Calculated properties

gas-phase reaction Al(NMe2)3 + H2O → Al(NMe2)2(OH) + HNMe2 by PBE0-D3(BJ) (remark: not checked against measurements) -> reaction enthalpy at 298 K -45.4 kJ/mol, reaction entropy at 298 K and 1 bar 42 J/(mol K)
gas-phase silyl group transfer between ZrCl4 and SiHCl3 producing Zr(SiCl3)Cl3 and HCl by r2SCAN-D4//ωB97X-D3(BJ) (remark: not checked against measurements) -> reaction enthalpy at 298 K 192.3 kJ/mol
NbCl5 + BH3 → NbHCl4 + BH2Cl (gas-phase ligand exchange) by PW6B95-D3(BJ)//ωB97X-D3(BJ) (remark: not checked against measurements) -> reaction enthalpy at 298 K 3.5 kJ/mol
gas-phase reaction CH3CH(CH3)NCHCH3 → CH3CHCH3 + CH3CHN by r2SCAN-D4//PBE0-D3(BJ) (remark: not checked against measurements) -> reaction enthalpy at 298 K 277.3 kJ/mol
gas-phase ligand exchange Cu(dmap)2 + BH3 → CuH(dmap) + BH2OCH(CH2N(CH3)2)(CH3), dmap: 1-dimethylamino-2-propoxide by r2SCAN-D4//ωB97X-D3(BJ) (remark: not checked against measurements) -> reaction enthalpy at 298 K -50.9 kJ/mol
gas-phase reaction Si(CH3)2(N(CH3)2)2 + Si(OCH3)(OSiH3)3 → Si(CH3)2(OCH3)(N(CH3)2) + Si(OSiH3)3(N(CH3)2), second reactant: a molecular model of a methoxy group; surface modeled: silica by PW6B95-D3(BJ)//ωB97X-D3(BJ) (remark: not checked against measurements) -> reaction enthalpy at 298 K -5.9 kJ/mol
gas-phase reaction W(NtBu)2(NMe2)2 + HF → W(NtBu)2F(NMe2) + HNMe2 by r2SCAN-D4//PBE0-D3(BJ) (remark: not checked against measurements) -> reaction enthalpy at 298 K -59.3 kJ/mol
gas-phase reaction WOCl3 → WOCl2 + Cl by PBE0-D3(BJ) (remark: a ground state's spin is unsure) -> reaction enthalpy at 298 K 363.1 kJ/mol, reaction entropy at 298 K and 1 bar 128 J/(mol K)
bimolecular gas-phase abstraction step NH2 + SiHCl3 → NH3 + SiCl3 by r2SCAN-D4//ωB97X-D3(BJ) -> reaction enthalpy at 298 K -65.2 kJ/mol
gas-phase reaction SiH2Me2 + HF → SiHMe2F + H2 by PBE0-D3(BJ) -> reaction enthalpy at 298 K -123.6 kJ/mol, reaction entropy at 298 K and 1 bar -16 J/(mol K)
gas-phase reaction Ta(NtBu)(NEtMe)3 + SiH4 → Ta(NtBu)H(NEtMe)2 + SiH3(NEtMe) by r2SCAN-D4//PBE0-D3(BJ) (remark: not checked against measurements) -> reaction enthalpy at 298 K 53.3 kJ/mol
the gas-phase reaction HfCl4 + Si(OCH3)(OSiH3)3 → Hf(CH3O)Cl3 + SiCl(OSiH3)3, second reactant: a molecular model of a methoxy group; surface modeled: silica by PBE0-D3(BJ)//ωB97X-D3(BJ) (remark: not checked against measurements) -> reaction enthalpy at 298 K 11.6 kJ/mol
gas-phase reaction Mo(CH2CHCH2)Cp(CO)2 → MoCp(CO)2 + CH2CHCH2 by RPBE//PBE0-D3(BJ) (remark: not checked against measurements; a ground state's spin is unsure) -> reaction enthalpy at 298 K 265.6 kJ/mol
the gas-phase ligand exchange RhCl(CO)2 + AlH3 → RhH(CO)2 + AlH2Cl by PW6B95-D3(BJ)//ωB97X-D3(BJ) (remark: not checked against measurements) -> reaction enthalpy at 298 K -79.7 kJ/mol
gas-phase reaction SiI3OCH(CH2N(CH3)2)(CH3) → CH3N(CH3)CH2CHCH2 + SiI3OH by ωB97M(2)//PBE0-D3(BJ) (remark: not checked against measurements) -> reaction enthalpy at 298 K 81.3 kJ/mol
gas-phase reaction BiH2(SMe) → BiH + MeSH by r2SCAN-D4//PBE0-D3(BJ) (remark: not checked against measurements; spin-orbit coupling is treated only roughly) -> reaction enthalpy at 298 K 53.5 kJ/mol
gas-phase reaction LaEt3 + H2O → LaEt2(OH) + C2H6 by CCSD(T)//PBE0-D3(BJ) (remark: not checked against measurements) -> reaction enthalpy at 298 K -188.8 kJ/mol
gas-phase reaction Ir(CH2CHCHCH2)Cp → Ir(CH2CHCHCH2) + Cp by r2SCAN-D4//PBE0-D3(BJ) (remark: not checked against measurements) -> reaction enthalpy at 298 K 497.9 kJ/mol
the gas-phase reaction Al(N(CH3)2)2Cl → Al(N(CH3)2)Cl + N(CH3)2 by optB88-vdW//PBE0-D3(BJ) (remark: not checked against measurements) -> reaction enthalpy at 298 K 353.4 kJ/mol
the gas-phase insertion WO2Cl2 + SiH2 → WO2(SiH2Cl)Cl by PW6B95-D3(BJ)//ωB97X-D3(BJ) (remark: the same calculation in ωB97M-V missed its lab check on transition metals' reaction enthalpies) -> reaction enthalpy at 298 K -202.0 kJ/mol
the gas-phase oxidative addition RhCp(CO) + HCl → RhHCpCl(CO) by PW6B95-D3(BJ)//ωB97X-D3(BJ) (remark: the same calculation in ωB97M-V missed its lab check on transition metals' reaction enthalpies) -> reaction enthalpy at 298 K -148.5 kJ/mol
gas-phase reaction AsH2(iPr) → AsH3 + propene by CCSD(T)//PBE0-D3(BJ) (remark: not checked against measurements) -> reaction enthalpy at 298 K 88.0 kJ/mol
gas-phase protolysis Al(CH3CH(CH3)O)(CH3)2 + HCl → Al(CH3)2Cl + CH3CH(CH3)OH by PW6B95-D3(BJ)//ωB97X-D3(BJ) -> reaction enthalpy at 298 K -29.0 kJ/mol
NbBr5 + AlH3 → NbHBr4 + AlH2Br (gas-phase ligand exchange) by PW6B95-D3(BJ)//ωB97X-D3(BJ) (remark: not checked against measurements) -> reaction enthalpy at 298 K -59.5 kJ/mol
gas-phase reaction Ti(NHtBu)(OMe)3 → Ti(NH2)(OMe)3 + Me2C=CH2 by ωB97M(2)//PBE0-D3(BJ) (remark: not checked against measurements) -> reaction enthalpy at 298 K 77.4 kJ/mol
formation of CoO(CO)3 and N2 from Co(CO)3 and N2O by gas-phase O-atom transfer by PW6B95-D3(BJ)//ωB97X-D3(BJ) (remark: the same calculation in ωB97M-V missed its lab check on transition metals' reaction enthalpies) -> reaction enthalpy at 298 K -85.2 kJ/mol
SiH2Cl2 + Al(C2H5)3 → SiHCl2CH2CH3 + AlH(C2H5)2 (gas-phase ligand exchange) by PW6B95-D3(BJ)//ωB97X-D3(BJ) (remark: not checked against measurements) -> reaction enthalpy at 298 K -23.6 kJ/mol
bimolecular gas-phase abstraction step OH + Zn(CH3)2 → H2O + Zn(CH2)(CH3) by CCSD(T)//ωB97X-D3(BJ) -> reaction enthalpy at 298 K -75.3 kJ/mol
gas-phase reaction InH2(SiH3) → InH + SiH4 by PBE0-D3(BJ) (remark: not checked against measurements) -> reaction enthalpy at 298 K 34.2 kJ/mol, reaction entropy at 298 K and 1 bar 84 J/(mol K)
the gas-phase reaction Ir(MeCp)(chd) → IrH(chd) + cyclo[C(CH2)CHCHCHCH], chd: 1,3-cyclohexadiene by rev-vdW-DF2//PBE0-D3(BJ) (remark: not checked against measurements) -> reaction enthalpy at 298 K 334.4 kJ/mol
gas-phase reaction LaCp3 + NH3 → LaCp2(NH2) + CpH by PBE0-D3(BJ) (remark: not checked against measurements) -> reaction enthalpy at 298 K 130.3 kJ/mol, reaction entropy at 298 K and 1 bar 69 J/(mol K)
TaBr5 + AlH3 → TaHBr4 + AlH2Br (gas-phase ligand exchange) by PW6B95-D3(BJ)//ωB97X-D3(BJ) (remark: not checked against measurements) -> reaction enthalpy at 298 K -43.1 kJ/mol